formula	symmetry	system	method	remark	highest-frequency Γ mode without LO–TO splitting [cm⁻¹]
TaRu	Pm-3m	on the lattice of ZrRu	DFT (PBE)	without LO-TO splitting	90